ferroelectric orthorhombic HfO2, yttrium-hydrogen pair (Y(Hf)–H(i)), charge -1, spin 1/2, about C1 symmetry, nucleus: O with 1 H at 1.53 Å, 2 Hf at 2.07 to 2.14 Å and 1 Y at 2.19 Å, 1.53 Å from the atom with the most spin
functional: HSE06
remark: this charge is never the stable one; the electron may be partly the host's own
Fermi contact hyperfine coupling a_iso of ¹⁷O: -128 MHz
anisotropic ¹⁷O hyperfine coupling constant b (A∥ = a + 2b): -44.2 MHz
e²qQ/h for ¹⁷O: -3.95 MHz
quadrupolar asymmetry parameter η_Q: 0.39
Voronoi spin population of the atom: 0.269 electrons
s-orbital spin population in the atom's PAW sphere: 0.016 electrons